Q: What does r2SCAN shifted to the HSE06 gap give for rhombohedral perovskite BaCeO₃?
A: The n(E ⊥ c) at 589 nm is 2.13 and the refractive index along the c axis at 589 nm is 2.09.

Q: What does r2SCAN+rVV10 shifted to the HSE06 gap give for Cl₆CsIn₂Tl₃ (C2/m)?
A: The refractive index at 589 nm for light polarized nearly perpendicular to the ab plane is 2.27, the nb(589 nm) is 2.32 and the refractive index n at 6° from [100] (λ = 589 nm) is 2.32.

Task: estimate the r2SCAN shifted to the HSE06 gap result for AlNbO₆Ti (P4₂nm).
Answer: n(E ⊥ c) at 589 nm 2.28 and refractive index along the c axis at 589 nm 2.44

Task: estimate the r2SCAN+rVV10 shifted to the HSE06 gap result for C8H15F3N4O4 (P21).
Answer: refractive index at 14° from [001] at a wavelength of 589 nm 1.51, nb(589 nm) 1.56 and refractive index n at 30° from [100] (λ = 589 nm) 1.64